First-principles data

formula  system  functional  remark  result
Sc-terminated ScSi(010) with one Si atom 0.4 Å below the surface replaced by C  axes c < a < b  BEEF-vdW on rescaled rev-vdW-DF2 geometries  the same calculation in rev-vdW-DF2 missed its lab check on pure metals; reference state: run without spin, though it may be magnetic  E$_{seg}$ (vs. equivalent site 5.4 Å deep, negative when this site is preferred) -0.05 eV
the reaction Al(C2H5)I* → Al(C2H5)* + I* on Al-terminated Al3Ta(110)  -  harmonic transition-state theory on RPBE//rev-vdW-DF2  the saddle has no imaginary mode on a rigid slab  log10 k$_{fwd}$ (s⁻¹) at 200 °C 10.3; log10 k$_{fwd}$ (s⁻¹) at 300 °C 10.7; log10 k$_{fwd}$ (s⁻¹) at 400 °C 11.0; log10 of the reverse reaction rate per site in s⁻¹ at unit coverages and 300 °C 12.3